Simulation summary

According to ωB97M-V//r2SCAN+rVV10, NH3 adsorbed on bare amorphous HfO2 (coverage 0.84 per nm², intact) (remark: not checked against measurements; one small patch, and a learned potential made the glass) has a ΔE$_{ads}$ (negative means binding) of -1.89 eV.

According to r2SCAN+rVV10, the reaction B-O + H2 → B-H + H-O of one molecule with one B-O bond in borophosphosilicate glass with three B and two P to 14 Si (modelled as Si28B6P4O75) (mean over 3 typical bonds) (remark: this method missed its lab check on reaction energies; the glass is a bond-switching model; at some sites the attacked bond doesn't fully break) has a reaction energy ΔE referenced to the isolated molecule and the bare glass, negative if favorable of 0.85 eV.

According to harmonic transition-state theory on optB88-vdW//rev-vdW-DF2, the reaction SiH3SiH2* → SiH3* + SiH2* on Sc/Si-terminated ScSi(010) (axes c < a < b) (remark: the same calculation in rev-vdW-DF2 missed its lab check on barriers) has a log₁₀ of the forward rate constant k$_f$ (s⁻¹) at 200 °C of 4.6, a log₁₀ of the forward rate constant k$_f$ (s⁻¹) at 300 °C of 6.0 and a log₁₀ of the forward rate constant k$_f$ (s⁻¹) at 400 °C of 6.9.

According to rev-vdW-DF2, the band of the antisymmetric C-H stretch of CH3 bonded to In (4 modes per cell) at the reacting site after the step O-H* + InMe3 → O-InMe2* + CH4 on OH-terminated α-cristobalite SiO$_2$(101) with 4.9 single Si-OH groups per nm² (A$_{cell}$ = 1.6 nm²) (remark: not checked against measurements; the product may have lower forms) has an IR band intensity per simulation cell (electric field along the surface normal) of 7.1 km/mol.